DFT results

Ga₂InSbAs₂ (P3m1), (112̄0) facet, slab thickness = 4.2 Å
functional: LDA
mean nearest-neighbour (NN) spacing: 2.453 Å
film thickness (nucleus to nucleus): 2.826 Å
smallest interatomic separation: 2.377 Å

TaNbN2 (P-6)
functional: PET-OMAD-S (machine-learned potential)
bulk modulus B_0: 279 GPa

AgLiPtH₂ (C2/c)
functional: GGA-PBEsol
remark: doubtful
average Li nearest-neighbor distance: 2.105 Å

RuNiAl2 (P4/mmm), (110) surface, 8.4 Å film
functional: r²SCAN
remark: doubtful: it includes the strain energy of another functional's geometry
surface formation energy: 2.1 J/m²

C38-type AlMnGe, (100) facet, slab thickness = 7.7 Å
functional: GGA-PBEsol
work function φ: 4.7 eV

Cu (Fm3̄m), (111) facet, slab thickness = 6.2 Å
functional: GGA-PBEsol
work function φ: 4.9 eV
observed: work function 4.94 eV (fcc, single crystal, (111) face, photoemission)

LiCrSSe (R3m), (11-20) surface, 5.4 Å film
functional: AM05
net magnetization: 0.8 μ_B/atom

CoAg (P-6m2)
functional: GGA-PBE
cell volume per atom: 15 Å³/atom

AlInSc₂O₆ (R3), Zr at the Sc position (Zr_Sc) (site 1 of 2), 1 in every 8 substituted
functional: GGA-PBEsol
lattice parameter along the a axis: 5.288 Å
unit cell dimension c: 13.76 Å
mean dopant–neighbour distance over the 6 closest atoms: 2.091 Å
per-atom volume change ΔV/V_0: 1.137 %

Sb4SSe2Te3, Br substituting for Se (6-fold site) in a sheet, 1 in 4
functional: GGA-PBE
theoretical ε(lowest unoccupied) − ε(highest occupied): 0.000 eV

Sc₂Ga₂P₃N (I4/mmm)
functional: WC
remark: doubtful: it includes the strain energy of another functional's geometry
alloy formation enthalpy from the P4/mmm parent compounds GaScN₂ and GaScP₂: 55.01 meV atom⁻¹

InNaSe₂ (R3̄m), Ti at the In position (Ti_In), Ti doping level: 14.3%
functional: LDA
remark: doubtful
total magnetization of the cell: 0.996 Bohr magnetons